Calculated properties

Crystal	Space group	Method	Result
InGaS2	P63mc	G₀W₀@r2SCAN (with r2SCAN's spin-orbit coupling added)	computed least direct gap by G0W0 with spin-orbit coupling 2.41 eV; computed excess of the least direct gap over the band gap by G0W0 with spin-orbit coupling 0.00 eV
La2Cu2In	P4/mbm	DFT (PBEsol)	coherence length without defects 224 nm; product of λ and the phonons' mean square energy 66 meV²; spread of the superconducting gap over the Fermi surface 27 %; London penetration depth without defects 74 nm; logarithmic mean energy of the phonons that couple 8.3 meV